{"compound": "bare Cu(100)", "system": "C atom (bonded to O and Mo, and to 2 Cu of the surface; one of 2 alike) of intact adsorbed Mo(CO)6, coverage 0.99 per nm²", "method": "r2SCAN+rVV10", "remark": "at best metastable, as a reacted form is lower", "bond length d(C-O) [Å]": 1.23, "bond length d(C-Mo) [Å]": 2.27, "shortest C(adsorbate)–Cu(surface) bond length [Å]": 1.99, "maximum bond length r_max(C–Cu_surf) [Å]": 2.03, "z coordinate relative to the highest non-hydrogen atom of the slab without adsorbate [Å]": 1.4}
{"compound": "bare C54-TiSi2(001)", "system": "C atom (bonded to O and Co, and to 2 Si and Ti of the surface; one of 4 alike) of intact adsorbed dicobalt hexacarbonyl tert-butylacetylene, coverage 0.64 per nm²", "method": "r2SCAN+rVV10", "remark": "the thin slab distorts; the surface is metastable, as it has a lower form; partly dissociated, with a bond stretched by over 18%", "bond length d(C-O) [Å]": 1.32, "bond length d(C-Co) [Å]": 1.91, "shortest C(adsorbate)–Si(surface) bond length [Å]": 1.93, "maximum bond length r_max(C–Si_surf) [Å]": 2.12, "C–Ti bond length to the surface [Å]": 2.18, "z coordinate relative to the highest non-hydrogen atom of the slab without adsorbate [Å]": 1.4}
{"compound": "bare Co(0001)", "system": "C atom (in CO; bonded to O, and to Co of the surface; one of 2 alike) of the adsorbed product of the step Co(C5H5)(CO)* → Co(C5H5)* + CO* (earlier: CoCp(CO)2 dissociates at its bond to CO), coverage 1.19 per nm²", "method": "r2SCAN+rVV10", "remark": "the product may have lower forms", "bond length d(C-O) [Å]": 1.15, "C–Co bond length to the surface [Å]": 1.73, "z coordinate relative to the highest non-hydrogen atom of the slab without adsorbate [Å]": 1.9}
{"compound": "clean AlN(10-10) slab", "system": "C atom (in C12H10Co2O6; bonded to O, C and 2 Co) of reacted dicobalt hexacarbonyl tert-butylacetylene (rearranged), areal coverage of 0.59 per square nanometer", "method": "r2SCAN+rVV10", "remark": "other products may be lower", "bond length d(C-O) [Å]": 1.29, "internuclear distance of the carbon-carbon bond [Å]": 1.46, "min. C-Co bond distance [Å]": 1.93, "largest bonded C–Co distance [Å]": 1.94, "z coordinate relative to the highest non-hydrogen atom of the slab without adsorbate [Å]": 2.4}
{"compound": "pristine Pt(111)", "system": "C atom (in CO; bonded to O, and to 3 Pt of the surface) of the adsorbed product of the step Ni(CO)4 → Ni(CO)3* + CO*, areal coverage of 0.94 per square nanometer", "method": "r2SCAN+rVV10", "remark": "the program warned about the relaxation's electronic state; the product may have lower forms", "bond length d(C-O) [Å]": 1.18, "shortest C(adsorbate)–Pt(surface) bond length [Å]": 2.08, "maximum bond length r_max(C–Pt_surf) [Å]": 2.10, "z coordinate relative to the highest non-hydrogen atom of the slab without adsorbate [Å]": 1.4}
{"compound": "bare hexagonal La2O3(0001)", "system": "C atom (bonded to O and Mo, and to O of the surface) of intact adsorbed Mo(CO)6, coverage 0.83 per nm²", "method": "r2SCAN+rVV10", "remark": "a bond of the surface opens", "bond length d(C-O) [Å]": 1.35, "bond length d(C-Mo) [Å]": 2.26, "C–O bond length to the surface [Å]": 1.25, "z coordinate relative to the highest non-hydrogen atom of the slab without adsorbate [Å]": 1.6}